- gaseous RhCp(SMe2), name: (cyclopentadienyl)(dimethyl sulfide)rhodium: G0W0@ωB97X-D3(BJ)//ωB97X-D3(BJ) (remark: not checked against measurements; a ground state's spin is unsure) binding energy of occupied level 13 (counted from the highest, with levels of like energy grouped) 12.1 eV, binding energy of occupied level 14 (counted from the highest, with levels of like energy grouped) 12.3 eV, binding energy of occupied level 15 (counted from the highest, with levels of like energy grouped) 12.6 eV, binding energy of occupied level 16 (counted from the highest, with levels of like energy grouped) 13.1 eV, binding energy of occupied level 17 (counted from the highest, with levels of like energy grouped) 13.2 eV, binding energy of occupied level 18 (counted from the highest, with levels of like energy grouped) 13.3 eV
- gaseous MoCl(NH2), name: amidochloromolybdenum: G0W0@ωB97X-D3(BJ)//ωB97X-D3(BJ) (remark: not checked against measurements) binding energy of occupied level 13 (counted from the highest, with levels of like energy grouped) 16.7 eV, binding energy of occupied level 14 (counted from the highest, with levels of like energy grouped) 23.6 eV, binding energy of occupied level 15 (counted from the highest, with levels of like energy grouped) 26.4 eV
- gaseous MoO2Cl(OtBu), name: (tert-butoxo)chlorodioxomolybdenum: G0W0@ωB97X-D3(BJ)//ωB97X-D3(BJ) (remark: not checked against measurements) binding energy of occupied level 13 (counted from the highest, with levels of like energy grouped) 14.7 eV, binding energy of occupied level 14 (counted from the highest, with levels of like energy grouped) 14.9 eV, binding energy of occupied level 15 (counted from the highest, with levels of like energy grouped) 16.2 eV, binding energy of occupied level 16 (counted from the highest, with levels of like energy grouped) 16.9 eV, binding energy of occupied level 17 (counted from the highest, with levels of like energy grouped) 19.3 eV, binding energy of occupied level 18 (counted from the highest, with levels of like energy grouped) 23.2 eV
- gaseous Ge(CH2tBu)Cl3, name: trichloro(neopentyl)germane: G0W0@ωB97X-D3(BJ)//ωB97X-D3(BJ) binding energy of occupied level 13 (counted from the highest, with levels of like energy grouped) 16.1 eV, binding energy of occupied level 14 (counted from the highest, with levels of like energy grouped) 17.6 eV, binding energy of occupied level 15 (counted from the highest, with levels of like energy grouped) 18.6 eV
- gaseous WFCl5, name: pentachlorofluorotungsten: G0W0@ωB97X-D3(BJ)//ωB97X-D3(BJ) (remark: not checked against measurements) binding energy of occupied level 13 (counted from the highest, with levels of like energy grouped) 25.4 eV, binding energy of occupied level 14 (counted from the highest, with levels of like energy grouped) 26.1 eV, binding energy of occupied level 15 (counted from the highest, with levels of like energy grouped) 36.6 eV
- gaseous Ru(O2CH)3, name: tris(formato)ruthenium: G0W0@ωB97X-D3(BJ)//ωB97X-D3(BJ) (remark: not checked against measurements) binding energy of occupied level 13 (counted from the highest, with levels of like energy grouped) 16.6 eV, binding energy of occupied level 14 (counted from the highest, with levels of like energy grouped) 17.1 eV, binding energy of occupied level 15 (counted from the highest, with levels of like energy grouped) 17.6 eV, binding energy of occupied level 16 (counted from the highest, with levels of like energy grouped) 20.7 eV, binding energy of occupied level 17 (counted from the highest, with levels of like energy grouped) 20.9 eV, binding energy of occupied level 18 (counted from the highest, with levels of like energy grouped) 30.9 eV
- gaseous MoBr(CO)3, name: bromotricarbonylmolybdenum: G0W0@ωB97X-D3(BJ)//ωB97X-D3(BJ) (remark: not checked against measurements) binding energy of occupied level 13 (counted from the highest, with levels of like energy grouped) 16.6 eV, binding energy of occupied level 14 (counted from the highest, with levels of like energy grouped) 18.8 eV, binding energy of occupied level 15 (counted from the highest, with levels of like energy grouped) 19.3 eV, binding energy of occupied level 16 (counted from the highest, with levels of like energy grouped) 19.5 eV, binding energy of occupied level 17 (counted from the highest, with levels of like energy grouped) 23.4 eV, binding energy of occupied level 18 (counted from the highest, with levels of like energy grouped) 35.0 eV
- gaseous Pt(CO)2(py), name: dicarbonyl(pyridine)platinum: G0W0@ωB97X-D3(BJ)//ωB97X-D3(BJ) (remark: not checked against measurements) binding energy of occupied level 13 (counted from the highest, with levels of like energy grouped) 15.1 eV, binding energy of occupied level 14 (counted from the highest, with levels of like energy grouped) 15.6 eV, binding energy of occupied level 15 (counted from the highest, with levels of like energy grouped) 16.0 eV, binding energy of occupied level 16 (counted from the highest, with levels of like energy grouped) 16.9 eV, binding energy of occupied level 17 (counted from the highest, with levels of like energy grouped) 17.0 eV, binding energy of occupied level 18 (counted from the highest, with levels of like energy grouped) 18.1 eV
- gaseous TiCpMe, name: (cyclopentadienyl)(methyl)titanium: G0W0@ωB97X-D3(BJ)//ωB97X-D3(BJ) (remark: not checked against measurements) binding energy of occupied level 13 (counted from the highest, with levels of like energy grouped) 22.7 eV, binding energy of occupied level 14 (counted from the highest, with levels of like energy grouped) 27.1 eV
- gaseous PMe2Ph, name: dimethyl(phenyl)phosphine: G0W0@ωB97X-D3(BJ)//ωB97X-D3(BJ) binding energy of occupied level 13 (counted from the highest, with levels of like energy grouped) 16.9 eV, binding energy of occupied level 14 (counted from the highest, with levels of like energy grouped) 17.9 eV, binding energy of occupied level 15 (counted from the highest, with levels of like energy grouped) 19.7 eV
- gaseous As(vinyl)3, name: trivinylarsine: G0W0@ωB97X-D3(BJ)//ωB97X-D3(BJ) (remark: not checked against measurements) binding energy of occupied level 13 (counted from the highest, with levels of like energy grouped) 20.6 eV, binding energy of occupied level 14 (counted from the highest, with levels of like energy grouped) 24.1 eV, binding energy of occupied level 15 (counted from the highest, with levels of like energy grouped) 24.7 eV
- gaseous PH2(NiPr2), name: (diisopropylamino)phosphine: G0W0@ωB97X-D3(BJ)//ωB97X-D3(BJ) binding energy of occupied level 13 (counted from the highest, with levels of like energy grouped) 16.5 eV, binding energy of occupied level 14 (counted from the highest, with levels of like energy grouped) 17.7 eV, binding energy of occupied level 15 (counted from the highest, with levels of like energy grouped) 19.9 eV